Computed values

Formula & Space group & Case & Theory & Result \\
\hline
Pb2Sn2HgS5 & Cm & Cm order with 50% unlike pairs & DFT-r2SCAN & mass density 6.492 g cm⁻³; average distance from each atom to its closest neighbor 2.644 Å; cell parameter a 34.22 Å; unit-cell edge length b 4.198 Å; length of lattice vector c 7.328 Å; conventional-cell β 100.1 ° \\
Hf$_4$MgC$_2$As & P-6m2 & - & DFT (LDA) & N(E) within ~0.2 eV of E$_F$ 0.623 states/eV per atom \\
gallium aluminum arsenide (Ga$_2$AlAs$_3$) & Cmc2$_1$ & -1.5% uniaxial strain along [100] & DFT-HSE06 & cell parameter a 3.945 Å; unit-cell edge length b 20.88 Å; length of lattice vector c 6.601 Å; mass density 4.778 g cm⁻³; average distance from each atom to its closest neighbor 2.443 Å; shortest bond length from As to its first coordination sphere 2.440 Å \\
lanthanum yttrium oxide (La$_7$YO$_{12}$) & Pm & - & DFT-r2SCAN & median of the optical transition energies 8.679 eV \\
strontium chromium nitride (Sr$_3$Cr$_2$N$_8$) & R-3m & on the lattice of Sr3Cr2O8 & DFT-r2SCAN & average distance from each atom to its closest neighbor 1.896 Å; mean distance between the N site and its first-shell neighbors 1.707 Å \\
hafnium palladium silicide (HfPd$_3$Si$_5$) & Imm2 & - & DFT-PBEsol & heat of formation -0.37 eV/atom \\
Al4GaSb5 & I-4 & - & PET-MAD-S 1.6 (machine-learned potential) & G$_{VRH}$ 26.39 GPa; E$_{VRH}$ 67.41 GPa; second-order elastic constant C$_{11}$ 80.36 GPa; second-order elastic constant C$_{12}$ 32.34 GPa; second-order elastic constant C$_{13}$ 38.81 GPa; second-order elastic constant C$_{33}$ 73.44 GPa \\
full-Heusler ZrCo$_2$Ga & - & - & PBEsol+DMFT & maximum dynamically screened moment of a d shell in the paramagnetic state 0.394 Bohr magnetons; max. instantaneous d moment 1.440 Bohr magnetons; quasiparticle mass enhancement 1/Z 1.751 \\